DFT results

TASK gives N substituting for O near the a-SiO₂/a-InGaZnO₄ interface (1.3 Å into the amorphous SiO2 from interface 1, at a site bonded to 2 Si + 1 Zn) (remark: one site in one model; shallow levels aren't counted) a stable charge state at the VBM of amorphous InGaZnO₄ of 0.00 e and a charge state of lowest formation energy at the conduction band minimum of amorphous InGaZnO₄ of -1 e. HISS gives N on O's site near the interface of amorphous Al2O3 on amorphous InGaZnO4 (0.6 Å into the amorphous InGaZnO4 from interface 2) (remark: one site in one model; shallow levels aren't counted; includes a wider rearrangement of the stack; a more oxidized form may be more stable; its depth differs with its charge) a stable charge state at the VBM of amorphous InGaZnO₄ of 5 e and a charge state of lowest formation energy at the conduction band minimum of amorphous InGaZnO₄ of -1 e.